crystal & space group & theory & net spin moment [Bohr magnetons per atom] \\
\hline
La$_{2}$SeI & R$\bar{3}$m & r2SCAN+rVV10 & 0.00 \\
ordered Mg$_{0.25}$Cd$_{0.75}$Se & P$\bar{4}$3m & r2SCAN+rVV10 & 0.00 \\
HfNb$_{4}$SnC$_{4}$ & R3m & DFT (r2SCAN) & 0.00 \\
LaAgOF$_{2}$ & Pnma & DFT (r2SCAN) & 0.00 \\